RbK₂TbV₂O₈ (P3̄m1, No. 164) by r2SCAN => elastic tensor component C11 115 GPa, elastic tensor component C12 33.4 GPa, elastic tensor component C13 23.6 GPa, elastic tensor component C33 75.8 GPa, elastic tensor component C44 21.4 GPa, elastic tensor component C14 -7.6 GPa
Hf₃C₂O (C2/m, No. 12) by r2SCAN => density of states at the Fermi energy 0.24 per eV per atom
Ba₂SrIr₃O₁₂ (Cm, No. 8) by r2SCAN => shortest Ir–O bond length 1.78 angstrom, shortest Ba–O bond length 2.56 angstrom, shortest Sr–O bond length 2.59 angstrom
Cs₃Rb₂NaCl₆ (C2/m, No. 12) by r2SCAN+rVV10 shifted to the HSE06 gap => direct absorption onset at α = 1 μm⁻¹ 6.20 eV, calculated absorption threshold measured from the band-gap energy 0.04 eV, direct absorption onset at α = 10 μm⁻¹ 6.76 eV, direct contribution to the absorption coefficient at 589 nm 0.00 per μm, maximum theoretical PV efficiency for a 0.5-micrometer-thick absorber (direct absorption only) 0.0 %
AuAl₅Te₈ (P4̄2m, No. 111) by r2SCAN+rVV10 => rigidity modulus 19.4 GPa, elastic modulus (E) 49.5 GPa, Poisson ratio (ν) 0.28, mass density 5.22 g/cm³, B 37.2 GPa, A^U 0.77
Bi(NO₃)(SeO₃) (C2/c, No. 15) by r2SCAN+rVV10 => B_0 37 GPa
Li4Tm3YSe8 (R-3m) by r2SCAN => m_e* (∥ ab) 0.44 m_0, electron effective mass along c 0.60 m_0
Rb₃PuNb₂O₈ (P3̄m1, No. 164) by r2SCAN+U => calculated VBM–CBM gap 2.00 eV
YbNi₂P₂ (I4/mmm, No. 139) by r2SCAN => density of states at the Fermi energy 0.54 per eV per atom
KPbCuBr₅ (C2/c, No. 15) by r2SCAN+U+rVV10 => mean Bader effective charge Q_B of K 0.87 e, mean Bader effective charge Q_B of Pb 1.21 e, mean Bader effective charge Q_B of Cu 0.79 e, mean Bader effective charge Q_B of Br -0.57 e
YZr₂Ga₄ (I4/mmm, No. 139) by r2SCAN => PDOS(E_F) of yttrium 4d orbitals per eV per atom of Y 0.93, PDOS(E_F) of zirconium 4d orbitals per eV per atom of Zr 1.40, PDOS(E_F) of gallium 4s orbitals per eV per atom of Ga 0.017, PDOS(E_F) of gallium 4p orbitals per eV per atom of Ga 0.26
Cs₂MoC₂O₄S₅ (Pna2₁, No. 33) by r2SCAN => splitting of the top two valence bands 0.00 eV